{"formula": "Zr2Hf5N7", "sg": "C2/m", "xc": "PBE", "average DOS within approximately ±0.4 eV of the Fermi level [states/eV per atom]": 0.308}
{"formula": "Cd3Co2Eu", "sg": "Cmcm", "xc": "PBE+U", "atomic volume [A^3/atom]": 21.1}
{"formula": "rock-salt PbSe", "sg": "Fm-3m", "xc": "PBE", "longitudinal wave speed c_L in a polycrystal [km/s]": 3.246, "isotropic aggregate V_S [km/s]": 1.860, "θ_D from the mean sound velocity [K]": 198.2, "experiment": "longitudinal speed of sound = 3200 m/s (300 K, ultrasonic pulse-echo), transverse speed of sound = 1760 m/s, or 1.76 km/s (NaCl type), Debye temperature = 138 K (cubic, single crystal)"}
{"formula": "PtRuBe2", "sg": "P4/mmm", "case": "at 6 GPa", "xc": "PBEsol", "average DOS within approximately ±0.2 eV of the Fermi level [states/eV per atom]": 0.572, "average Fermi velocity [10⁵ m/s]": 5.103}
{"formula": "InScN2", "sg": "P4/mmm", "case": "-0.5% [100] uniaxial strain", "xc": "PET-MAD-S 1.6 (machine-learned potential)", "wavenumber of the lowest-lying optical phonon at the Brillouin zone centre (negative if imaginary) [cm⁻¹]": 169.4}
{"formula": "HfTiNb2Si4", "sg": "Pm", "case": "+0.75% biaxial strain in the (100) plane", "xc": "rev-vdW-DF2", "average DOS within approximately ±0.2 eV of the Fermi level [states/eV per atom]": 0.502}
{"formula": "Au3Co3Fe2", "sg": "Pmmm", "case": "at 16 GPa", "xc": "PBE", "net magnetization [μB per atom]": 1.35}
{"formula": "Al2Sc3BN6", "sg": "Cm", "xc": "PET-OMAD-S (machine-learned potential)", "formation energy from the elements [eV per atom]": -1.35}
{"formula": "PbSnI6", "sg": "R3", "xc": "PET-OMat-S+D3(BJ) (machine-learned potential)", "formation energy from the elements [eV per atom]": -0.76}
{"formula": "ZnCd", "sg": "Fd-3m", "xc": "r2SCAN", "average DOS within approximately ±0.2 eV of the Fermi level [states/eV per atom]": 0.337, "average Fermi velocity [10⁵ m/s]": 16.28}
{"formula": "Hg2STe", "sg": "P3m1", "xc": "PET-MAD-S 1.6+D3(BJ) (machine-learned potential)", "G_H [GPa]": 13.11, "E_Hill [GPa]": 35.97, "single-crystal elastic constant C11 [GPa]": 63.47, "single-crystal elastic constant C12 [GPa]": 39.18, "single-crystal elastic constant C13 [GPa]": 33.54, "single-crystal elastic constant C33 [GPa]": 83.55}
{"formula": "WTiO5", "sg": "Pm", "case": "at 7.5 GPa", "xc": "MACE-MPA-0 (machine-learned potential)", "atomic volume [A^3/atom]": 11.9}